formula; symmetry; system; functional; result
trigonal Ti2MoC2Si; P3m1, No. 156; substitutional Ga impurity at the Si site (6-fold site), 1-in-8 replacement; HSE06; near-Fermi-level density of states (DOS, window half-width ≈ 0.4 eV) 0.291 states/eV per atom
Ca2Ag4ZnGa3; P-4m2; neutral Ag vacancy (site 3 of 3), 30-atom cell; r2SCAN+D4; near-Fermi-level density of states (DOS, window half-width ≈ 0.4 eV) 0.443 states/eV per atom
rhombohedral RhPt3Pd3; R-3, No. 148; -; BEEF-vdW; near-Fermi-level density of states (DOS, window half-width ≈ 0.4 eV) 1.636 states/eV per atom
orthorhombic La3Pt3P2; Cmcm, No. 63; -; GGA-PBEsol; "near-Fermi-level density of states (DOS, window half-width ≈ 0.4 eV) 0.512 states/eV per atom; arithmetic mean of the Voigt and Reuss shear moduli 35.63 GPa; modulus of elasticity (Hill average) 95.29 GPa; Poisson's ratio (Hill) 0.337; aggregate compressional wave velocity VP 3.795 km/s; speed of sound (shear waves, polycrystal) 1.880 km/s"
trigonal ordered PtSSe0.6Te0.4; P3m1, No. 156; substitutional Bi impurity at the Se site (site 1 of 3), 1-in-9 replacement; rVV10; near-Fermi-level density of states (DOS, window half-width ≈ 0.4 eV) 0.350 states/eV per atom
tetragonal dititanium carbide; I41/amd, No. 141; substitutional Cu impurity at the Ti site, 1-in-16 replacement; HISS; near-Fermi-level density of states (DOS, window half-width ≈ 0.4 eV) 0.423 states/eV per atom
trigonal Hf2ZrSe2Te4; P3m1, No. 156; -; r2SCAN+D3(BJ); near-Fermi-level density of states (DOS, window half-width ≈ 0.4 eV) 0.165 states/eV per atom
monoclinic ordered Zr0.5Ti0.5Te2; P2/m, No. 10; substitutional Ru impurity at the Ti site, 1-in-4 replacement; optPBE-vdW; near-Fermi-level density of states (DOS, window half-width ≈ 0.4 eV) 0.441 states/eV per atom